DFT results

rev-vdW-DF2 gives an isolated Ni adatom on a freestanding 2H-phase WS2 monolayer biaxially stretched by 2% (remark: not checked against measurements) a formation enthalpy of the neutral defect with respect to fcc Ni of 1.63 eV. HSE06 predicts that OH on Se's site in free-standing monolayer GeSe (puckered) (remark: a lower bound, as the guest's own compounds aren't counted; not checked against measurements) has an E_f(q=0) under Ge-rich conditions with O and H from O2 and H2 gas, respectively of -0.96 eV and an E_f(q=0) under Se-rich conditions with O and H from O2 and H2 gas, respectively of -0.60 eV. r2SCAN+rVV10 gives CH on S's site in free-standing monolayer 1T-PtS2 (remark: not checked against measurements) a formation energy when neutral (from graphite, H2 gas and α-S) of 2.97 eV. rev-vdW-DF2 gives the in-layer Nb interstitial defect in free-standing ML 2H-WSe2 (remark: the same atoms are lower as another defect; not checked against measurements) an E_form (neutral, bcc Nb reference) of 4.66 eV.